formula  space group  system  theory  result
TaNbAsP  Cm  1 + 1 superlattice  DFT-r2SCAN  calculated band gap Eg 0.0 eV
VCrW₆  #59  (2+2) SL  DFT-r2SCAN  mean bond length at the Cr site for 8-fold coordination 2.678 angstrom
Sc₄Hf₂TlIn  #123  (2+2) SL  DFT-PBEsol  V/N 22 Å3/atom
CsScO₂  #166  -  PBEsol+U  V/N 16 Å3/atom
SrCaMg₂Cu₄  #123  (1+1) SL  PBEsol+D3  density of states N(E) averaged over approximately EF ± 0.4 eV 0.440 states/eV per atom
NiAl₂  #225  -  MACE-MPA-0 (machine-learned potential)  longitudinal sound speed in the polycrystalline material 6.562 km s⁻¹; polycrystalline transverse sound velocity 3.546 km s⁻¹; elastic Debye temperature θD 475.6 K
Mg₂LiY  #123  (3+3) SL  DFT-r2SCAN  mass per unit volume 2.466 g/cm³; mean nearest-neighbour distance 3.123 angstrom; a-axis lattice constant 3.584 angstrom; lattice parameter c 22.72 angstrom; mean bond length at the Y site for 8-fold coordination 3.312 angstrom; mean bond length at the Li site for 8-fold coordination 3.027 angstrom
CrMoB₃  #38  (1+1) SL  DFT-r2SCAN  total magnetic moment per atom 0.4 Bohr magnetons per atom
PtMn₂Ni₂  #83  (1+1) SL  DFT-r2SCAN  total magnetic moment per atom 1.9 Bohr magnetons per atom
Ni₃Bi  #221  -  PBEsol+DMFT  maximum dynamically screened moment of a d shell in the paramagnetic state 0.101 Bohr magnetons; largest unscreened (instantaneous) d-shell local moment 0.973 Bohr magnetons; effective mass enhancement 1.546
TaNbS₄  #156  (2+2) SL  MGGAC  density of states N(E) averaged over approximately EF ± 0.4 eV 0.548 states/eV per atom
InVO₄  #88  -  DFT-r2SCAN  strong-absorption edge at α = 10 × 10⁴ cm⁻¹ 3.201 eV; optical constant n at 589 nm 2.621; optical constant n at 193 nm 2.511